Calculations on Na₅LuW₄O₁₆ in C2/m, #12 with DFT-LDA yield a static relative permittivity of 6.7.

With r2SCAN meta-GGA, we obtain for ordered GeI₀.₅Cl₁.₅ in Pm, #6 an atomic volume of 35.9 Å3/atom.

Calculations on Na2Cu2ZnTe3 in Imm2 with r2SCAN meta-GGA yield a density ρ of 5.32 g/cm^3 and an E_coh of 2.80 eV atom⁻¹.

Calculations on RhTe3 in Pnnm with r²SCAN+D4 yield a resistivity–mean free path product along the least favorable axis of 505.8 10⁻¹⁶ Ω m² and a ratio of the highest to the intermediate plasma energy ħω_p of 1.1.

With r2SCAN meta-GGA, we obtain for ordered Mg₀.₅Zn₀.₅O in R3̄m, #166 a highest hole effective mass in any crystal direction of 2.555 mₑ and a splitting between the top two valence bands at the VBM of 0.00 eV.

Calculations on vacancy-ordered double perovskite Rb₂HfCl₆ in Fm3̄m, #225 with r²SCAN+rVV10 yield an effective mass of electrons of 2.02 mₑ.

Calculations on NaYO₂ in R3̄m, #166 with DD-r²SCANH with spin-orbit coupling yield a calculated band-gap energy of 7.60 eV.

Calculations on CsGeIBr₂ in P2₁2₁2₁, #19 with HSE06 hybrid DFT yield a calculated smallest direct band-gap energy Eg,dir of 3.52 eV and a calculated band gap with SOC of 3.27 eV.

With HSE06 hybrid DFT, we obtain for CsPO₂Se in P1̄, #2 a calculated smallest direct band-gap energy Eg,dir of 4.67 eV.

Calculations on Rb₂HgBr₂F₂ in I4/mmm, #139 with r²SCAN+rVV10 yield an atomic volume of 25.9 Å3/atom.

With r²SCAN+rVV10, we obtain for LiSH in Cc a pressure derivative of the average refractive index (dn/dP) of 22.66 10⁻³ per GPa, a highest photoelastic stress coefficient of 29.2 per TPa, a largest longitudinal-mode acousto-optic figure of merit of 16.84 10⁻¹⁵ s³/kg and a maximum n⁷p²/(ρv) for Brillouin scattering of 598 10⁻⁹ m² s/kg.

With r2SCAN meta-GGA, we obtain for CaGaAlS₄ in I4̄, #82 a density ρ of 2.72 g/cm^3 and a formation energy ΔEcp relative to the most competing phases of 47 meV per atom.

Calculations on MgBeBr₄ in Cmcm, #63 with r²SCAN, of the electrons alone yield a n of 1.834 and a birefringence of 0.036.

With r²SCAN+rVV10, we obtain for NaTl₂YCl₆ in Fm3̄m, #225 a ΔEf of -1.99 eV atom⁻¹.

Calculations on GaSe in P3̄m1, #164 with a calculation of effective masses (r²SCAN on HSE06+D3's structure, without spin-orbit coupling) yield a splitting between the spin-up and spin-down valence band maxima of 0.00 eV.

With r²SCAN+rVV10, we obtain for Zr₂SiPS₂ in P4̄m2, #115 an atomic volume of 16.8 Å3/atom.